Within DFT (r2SCAN), the (110) surface of monoclinic Ag₇Se₂S₂ in Cm is found to have an OH adsorption energy (r2SCAN) of 0.88 eV, an OOH adsorption energy (r2SCAN) of 4.23 eV and a r2SCAN adsorption energy difference (OH minus OOH) of -3.34 eV. Within DFT (r2SCAN), monoclinic PdRuSbTe₃ in P2₁ (slab: large) is found to have an OH adsorption energy (r2SCAN) of 0.35 eV and an OOH adsorption energy (r2SCAN) of 3.51 eV. Within DFT (r2SCAN), the (001) surface of tetragonal Ca₃LaFe₈As₈ in P4/mmm (slab: large) is found to have an OH adsorption energy (r2SCAN) of -1.20 eV, a H₂O adsorption energy (r2SCAN) of -0.86 eV and a r2SCAN adsorption energy difference (OH minus H₂O) of -0.33 eV. Within DFT (r2SCAN), the (11-21) surface of hexagonal Ni₆Ge₂B in P-62m (slab: large) is found to have an OH adsorption energy (r2SCAN) of -0.76 eV.